Simulation summary

r2SCAN run on Al5P3As2 (Cm), (0 1 0) face, 7.8 Å thick layer finished: conduction band minimum below the vacuum level = 4.21 eV
PET-OMat-S (machine-learned potential) run on Au8Sn (I4/mmm) finished: bulk modulus B0 = 116 GPa
r2SCAN run on Ag2CuPO4 (P1), V(O)[0] center (site 3 of 4), supercell size: 32 atoms, reference: pure elements finished: E_form = 3.60 eV
LDA run on CdHgSeTe (R3m), (11-20) face, 8.9 Å thick layer finished: ionisation energy = 5.49 eV